First-principles data

We ran PET-OMAD-S (machine-learned potential) on GaBP₂ (P-4m2) (remark: doubtful: the cell and its end members may not have kept one structure) and found that its energy of mixing from BP and GaP in the F-43m structure is 203.3 meV/atom.